Calculated properties

| crystal | system | functional | remark | C 1s binding energy (referenced to the Fermi level, calibrated to one measured line) [eV] |
|---|---|---|---|---|
| bare NiAl(110) | C atom (bonded to 3 H and N; one of 4 alike) of intact adsorbed SiH2(NMe2)2, coverage 1.08 per nm² | PBEsol ΔSCF on r2SCAN+rVV10 geometries | its lab check passed, but had no case like this; the hole is probably overscreened in this small cell | 286.10 |
| bare Ru(0001) | C atom (bonded to H, 2 C and Hf; one of 9 alike) of intact adsorbed HfCp2Cl2, coverage 0.99 per nm² | PBEsol ΔSCF on r2SCAN+rVV10 geometries | its lab check passed, but had no case like this; at best metastable, as a reacted form is lower | 284.65 |